Computed values

BLYP run on B2CS (R3m), neutral H at an interstitial site (H_i), 28 atoms per supercell, pure elements as reference (remark: doubtful: it includes the strain energy of another functional's geometry) finished: formation energy = 1.98 eV
rev-vdW-DF2 run on PbGe2SeTe2 (P3m1), neutral missing Te atom (v_Te) (6-fold site), 24 atoms per supercell, pure elements as reference finished: formation energy = 2.34 eV
AM05 run on Sn2Si3C4Ge (Cm), neutral Ge on the C site (Ge_C) (site 3 of 4), 30 atoms per supercell, pure elements as reference (remark: doubtful: it includes the strain energy of another functional's geometry) finished: formation energy = -0.12 eV
GGA-PBEsol run on C49 titanium disilicide (Cmcm), neutral H at an interstitial site (H_i), 30-atom cell, Si-rich growth conditions finished: formation energy = 1.02 eV
PW91 run on NbS2, neutral Nb vacancy in a sheet, 36-atom cell, S-rich finished: formation energy = 2.61 eV
GGA-PBEsol run on Sr2InAl7 (C2), neutral H at an interstitial site (H_i), 30 atoms per supercell, pure elements as reference finished: formation energy = 0.26 eV
SevenNet-l3i5+D3(BJ) (machine-learned potential) run on W3MoS4Te4 (P3m1), neutral S on the W site (S_W) (site 2 of 3), 36 atoms per supercell, pure elements as reference finished: formation energy = 2.43 eV
SevenNet-0 (machine-learned potential) run on stishovite (silica), neutral missing Si atom (v_Si), 24-atom cell, O-rich growth conditions finished: formation energy = 6.83 eV
PET-OMat-S (machine-learned potential) run on graphite (carbon) (P63/mmc), neutral vacancy (v_C) (site 1 of 2), 36 atoms per supercell, pure elements as reference (remark: doubtful: it includes the strain energy of another functional's geometry) finished: formation energy = 7.44 eV
PET-OMAD-S (machine-learned potential) run on LiRhAl2 (Fm-3m), neutral missing Al atom (v_Al), 32 atoms per supercell, pure elements as reference finished: formation energy = 2.16 eV
RPBE run on Nb2WCN2 (P3m1), neutral O at an interstitial site (O_i), 24 atoms per supercell, pure elements as reference (remark: doubtful: it includes the strain energy of another functional's geometry) finished: formation energy = 4.32 eV
SevenNet-l3i5 (machine-learned potential) run on CdSiP2 (cadmium silicon phosphide) (P3m1), neutral Cd on the P site (Cd_P) (next to 1 Cd and 3 Si), 36 atoms per supercell, pure elements as reference finished: formation energy = 0.36 eV
r²SCAN+D3(BJ) run on beta-magnesium chloride (P-3m1), neutral missing Mg atom (v_Mg), +1% biaxial (0001) strain, 27-atom supercell, Mg-rich conditions finished: formation energy = 8.74 eV
r²SCAN run on InGaAsSb (P3m1), neutral Sb on the Ga site (Sb_Ga), 36 atoms per supercell, pure elements as reference (remark: doubtful: it includes the strain energy of another functional's geometry) finished: formation energy = 2.07 eV
r²SCAN run on CaMgHf2P4 (P4/mmm), neutral native Ca interstitial (Ca_i), 32 atoms per supercell, pure elements as reference finished: formation energy = 0.92 eV
GGA-PBE run on HfZrO4 (HZO) (P-4m2), neutral missing Zr atom (v_Zr), biaxially strained by +2.4% in the (001) plane, supercell of 24 atoms, pure-element chemical potentials finished: formation energy = 15.53 eV
GGA-PBEsol run on InAl6P5As2 (Imm2), neutral P on the As site (P_As) (next to 2 Al and 2 In), 28 atoms per supercell, pure elements as reference finished: formation energy = -0.23 eV
GGA-PBEsol run on MoSi2-type Hf2Cu (I4/mmm), neutral Hf on the Cu site (Hf_Cu), -1% biaxial (001) strain, 27-atom supercell, Cu-rich conditions finished: formation energy = 2.69 eV
GGA-PBEsol run on NiSi3P4 (I-42m), neutral native P interstitial (P_i), 32 atoms per supercell, pure elements as reference finished: formation energy = 2.50 eV
SevenNet-0 (machine-learned potential) run on ScGa3Al2N6 (Cm), neutral N vacancy (site 1 of 6), 36-atom cell, from the pure elements finished: formation energy = 4.47 eV
GGA-PBEsol run on TaNb2N3 (P-6m2), neutral native N interstitial (N_i), 24 atoms per supercell, pure elements as reference finished: formation energy = 4.78 eV
SevenNet-l3i5 (machine-learned potential) run on CdZn3S2Se2 (P3m1), neutral missing Cd atom (v_Cd), 32 atoms per supercell, pure elements as reference finished: formation energy = 2.14 eV
r²SCAN run on TaW2C3 (P-6m2), neutral missing C atom (v_C) (next to 6 W), 24 atoms per supercell, pure elements as reference finished: formation energy = 2.15 eV
GGA-PBEsol run on RhPt2 (P-3m1), neutral missing Pt atom (v_Pt), +1.5% biaxial strain in the (0001) plane (cubic {111}), 27-atom supercell, Rh-rich conditions (remark: doubtful: it includes the strain energy of another functional's geometry) finished: formation energy = 1.73 eV
rev-vdW-DF2 run on Hf2SSe2Te (Pm), neutral missing Se atom (v_Se) (site 1 of 2), 24 atoms per supercell, pure elements as reference (remark: doubtful: it includes the strain energy of another functional's geometry) finished: formation energy = 3.47 eV
GGA-PBE run on GaP (R-3m), neutral Ga-on-P antisite, under +0.75% of biaxial strain in the (0001) plane, 28-atom cell, P-rich finished: formation energy = 2.40 eV
PW91 run on Mg2SnGeO6 (R3), neutral Ge on the Mg site (Ge_Mg) (site 1 of 2), 40 atoms per supercell, pure elements as reference (remark: doubtful: it includes the strain energy of another functional's geometry) finished: formation energy = 5.16 eV
GGA-PBE run on Pt5Au3 (I4/mmm), neutral missing Pt atom (v_Pt) (next to 4 Au and 8 Pt), 32-atom cell, Au-rich growth conditions (remark: doubtful) finished: formation energy = 1.39 eV
GGA-PBE run on LiSbTe2 (R-3m), neutral Sb on the Te site (Sb_Te), 28-atom supercell, -1% in-plane biaxial strain, (0001)-oriented in the ordered crystal's frame, pure-element reservoirs finished: formation energy = 0.91 eV
PBE+D3(BJ) run on ZrSnS3Se (P3m1), neutral missing Se atom (v_Se), 24 atoms per supercell, pure elements as reference finished: formation energy = 1.47 eV
r²SCAN+D3(BJ) run on ScAlN2 (Pmmm), neutral missing N atom (v_N) (next to 2 Al and 4 Sc), biaxial ε_∥ = +1.6% in (100) ({110} in cubic indices), 64 atoms/cell, μ_i from the pure elements (remark: doubtful: it includes the strain energy of another functional's geometry) finished: formation energy = 4.16 eV
vdW-DF-cx run on NiCuSb2 (P-3m1), neutral Sb vacancy, 36-atom cell, from the pure elements (remark: doubtful: it includes the strain energy of another functional's geometry) finished: formation energy = 1.98 eV